DFT results

compound & system & functional & remark & result \\
\hline
W (110), bare & inhibitor layer of butanethiol (bound by BuSH → C4H9S* + ½ H2), grafting density 0.7 molecules/nm², 1.48 nm² simulation cell & r²SCAN+rVV10 & - & E_vac − E_F 4.25 eV \\
bare Ru(0001) & reaction Ru(tmm)(CO)3 → Ru(tmm)(CO)2* + CO* (Ru(tmm)(CO)3 = tricarbonyl(trimethylenemethane)ruthenium) at a full inhibitor layer of pinacolborane (bound by HBpin → BC6H12O2* + ½ H2; 2.5 per nm²), less one molecule per cell,, 1.57 nm² cell & optB88-vdW//r²SCAN+rVV10 & not checked against measurements; from a constrained structure, not a true saddle & E_TS − E(separated reactants) -3.40 eV; transition-state energy relative to the adsorbed state -0.07 eV; shift of the transition-state energy by the inhibitor, inhibited less uninhibited surface, each at its best site -0.25 eV \\
a-HfO2 (6.7 OH nm⁻²) bearing O-Ru(cymene)(chd·H)* from O-H* + Ru(cymene)(chd) → O-Ru(cymene)(chd·H)* & reaction Ru(cymene)(chd·H)* + H2 → RuH(cymene)(chd·H)* + H* (with that H on an atom that held the fragment), 1.19 nm² supercell, gas pressure 10 Pa & transition-state theory on HSE06-D3(BJ)//r²SCAN+rVV10 & not checked against measurements; a lower path may exist; one patch of a glass that a learned potential made; with estimated vibrations & log10 k_fwd (k_fwd in s⁻¹, adsorbed reactant) at 250 °C -2.5 \\
amorphous SiO2 with 4.1 OH per nm² & reaction O-H* + HfCl4 → O-HfCl3* + HCl at a full inhibitor layer of (dimethylamino)dimethyl(octyl)silane (bound by SiMe2(nOct)(NMe2) + H* → SiC10H23* + C2H7N; 2.8 per nm²), 1.45 nm² cell & ωB97M-V//r²SCAN+rVV10 & not checked against measurements; one patch of a glass that a learned potential made; the slab has a lower form & E_TS − E(separated reactants) 1.17 eV; transition-state energy relative to the adsorbed state 1.91 eV; shift of the transition-state energy by the inhibitor, inhibited less uninhibited surface, each at its best site 1.89 eV; ΔE_rxn (separated reactants → adsorbed products) 1.01 eV; overall energy change of reaction from isolated reactants to isolated products 0.62 eV \\